Calculated properties

Compound & Space group & Case & experiment & Method & Remark & Result \\
\hline
Pd9NiSn2 & P4/mmm & - & - & PET-OMat-S (machine-learned potential) & not the ground state & shear modulus (Hill average) 45.84 GPa; Young's modulus (Hill average) 124.9 GPa; elastic constant C11 188.6 GPa; elastic constant C12 129.4 GPa; elastic constant C13 134.4 GPa; elastic constant C33 186.1 GPa \\
F$_{6}$MgTi & P-31c & - & - & r²SCAN & - & lattice constant a 4.930 Å; lattice constant c 9.136 Å \\
KBH4 & P42/nmc & (001) surface, 9.8 Å film & - & PBEsol & - & ionization energy 6.6 eV \\
CrPPd$_{5}$ & P4/mmm & neutral P antisite on the Cr site, calculated in a cell of 28 atoms & - & BLYP & - & density of states within about 0.4 eV of the Fermi level 0.583 states/eV per atom; spin polarisation near the Fermi level 59.21 %; net spin moment of the cell 11.36 μB; largest spin moment on one atom 3.580 μB \\
PdTe$_{2}$Zr$_{6}$ & P-62m & (10-10) surface, d$_{slab}$ = 6.7 Å & - & PBEsol & - & surface energy 1.4 J/m2 \\
ordered In$_{0.2}$Ga$_{0.8}$As$_{0.2}$Sb$_{0.8}$ & R3m & (11-20) surface, d$_{slab}$ = 4.3 Å & - & PBEsol & - & surface energy 0.4 J/m2 \\
Ir$_{2}$SiSr$_{2}$ & C2/c & - & - & r²SCAN & - & volume 22 Å³/atom \\
RbC & Pnma & (010) surface, 9.4 Å film & - & HSE06 & - & calculated band gap 3.1 eV \\
AgGaSc & P-62m & (10-10) surface, d$_{slab}$ = 19.2 Å & - & mBEEF & doubtful & density of states within about 0.2 eV of the Fermi level 0.482 states/eV per atom \\
WCl4 & C2/m & - & - & LDA & - & volume 20 Å³/atom \\
TaMn2Ga & P4/mmm & Li substituting for Ga, 1 in 8 & - & PBEsol & - & density of states within about 0.4 eV of the Fermi level 0.676 states/eV per atom; spin polarisation near the Fermi level -57.27 %; net spin moment of the cell 18.33 μB; largest spin moment on one atom 1.431 μB \\
BaMg2As2 & I4/mmm & neutral As vacancy, 45-atom cell, from the pure elements & - & PBEsol & - & formation energy 2.8 eV \\
ordered NbWS$_{0.5}$Te$_{3.5}$ & P3m1 & Sb dopant on a S site, 1-in-4 replacement & - & r2SCAN+rVV10 & - & substitution energy 1.6 eV \\
Ge$_{2}$Pd$_{2}$Pt & Cmc2$_{1}$ & - & - & PET-MAD-S 1.6 (machine-learned potential) & - & volume 16 Å³/atom \\
C$_{2}$Hf$_{4}$SbZn & P-6m2 & Nb dopant on a Hf site (site 1 of 2), 1-in-16 replacement & - & PBEsol & - & density of states within about 0.4 eV of the Fermi level 0.481 states/eV per atom \\
Bi$_{2}$O$_{6}$Sr & P-31m & Hf dopant on a Bi site, 1-in-6 replacement & - & r²SCAN & doubtful & substitution energy -6.0 eV \\
AlO$_{5}$Ti$_{2}$ & Cmcm & (001) surface, d$_{slab}$ = 9.7 Å & - & HSE06 & - & ionization energy 3.2 eV \\
InGaAl2Sb4 & Amm2 & neutral Sb vacancy (site 2 of 6), 32-atom cell, from the pure elements & - & r²SCAN & - & formation energy 3.2 eV \\
Y2ZrZn3 & P-3m1 & (10-10) surface, 16.8 Å film & - & r²SCAN & - & surface energy 1.4 J/m2 \\
CuRbS$_{2}$Zn & Cmme & - & - & AM05 & - & calculated band gap 2.1 eV \\
ordered GaP$_{0.75}$As$_{0.25}$ & Cmc2$_{1}$ & - & GaP0.75As0.25 (alloy, F-43m): band gap = 2.12 eV (300 K, indirect, single-crystal epitaxial film, optical measurement) & LDA & - & calculated widest gap near the Fermi level 1.032 eV; calculated gap between filled and empty levels 1.032 eV \\
AsBaO$_{5}$Sc & C2/c & neutral As-site vacancy, calculated in a cell of 32 atoms & - & N12 & - & net spin moment of the cell 1 μB; largest spin moment on one atom 0.369 μB \\
TiNbVSn & F-43m & (110) surface, 9.1 Å film & - & r²SCAN & doubtful & work function 4.2 eV \\
ordered Rb$_{0.5}$Li$_{0.5}$Br & Immm & neutral native Li interstitial, relative to the pure elements, supercell of 40 atoms & - & LDA & doubtful: it includes the strain energy of another functional's geometry & formation energy 0.6 eV \\